DFT results

PBEsol, with HSE06's band energies run on ordered WTe0.5Se0.75S0.75 in R3m, rhombohedral, carriers: holes (remark: not converged) finished: mobility of holes in the c direction for tetragonal, trigonal or hexagonal symmetry = 130 cm²/Vs